DFT results

| Compound | Symmetry | Case | Theory | Result |
|---|---|---|---|---|
| wurtzite AlN | P63mc, No. 186 | sheared by +2.25% between the [0001] and [1-100] axes | r2SCAN meta-GGA | E_strained − E_unstrained 2.032 meV/atom; shearing stress 2.787 GPa |
| rhombohedral CuAl4 intermetallic | R-3m, No. 166 | - | BEEF-vdW | volume 15.4 Å3/atom |
| CaAl2O4 | P21/m | -1.2% uniaxial strain along [100] | r2SCAN-L | calculated direct band gap 5.491 eV |
| MgIn2Se4 | I-4 | - | r2SCAN meta-GGA | lowest zone-center optical phonon frequency (negative if imaginary) 67.05 1/cm; orientation-averaged phonon thermal conductivity at room temperature 4.665 W m-1 K-1; lattice thermal conductivity perpendicular to the c axis at room temperature 4.051 W m-1 K-1; κph ∥ c at room temperature 5.894 W m-1 K-1; Tr(κL)/3 at room temperature with zero isotopic mass variance 4.737 W m-1 K-1 |
| tetragonal hafnium tantalum tungsten silicide (Hf4TaW3Si4) | I-42m, No. 121 | - | DFT (PBEsol) | lowest zone-center optical phonon frequency (negative if imaginary) -26.99 1/cm |
| ZnAt2 | I-42d | - | mTASK | calculated band gap 3.60 eV |
| monoclinic potassium thallium tantalum oxide (KTl2TaO4) | Cm, No. 8 | (001) plane strained biaxially by -0.5% | SevenNet-0 (machine-learned potential) | E_strained − E_unstrained 0.158 meV/atom; average of the two in-plane principal stresses (tension taken as positive) -0.231 GPa |
| tetragonal Ti2VNi intermetallic | P4/mmm, No. 123 | - | r2SCAN+rVV10 | formation energy from the elements -0.19 eV/atom |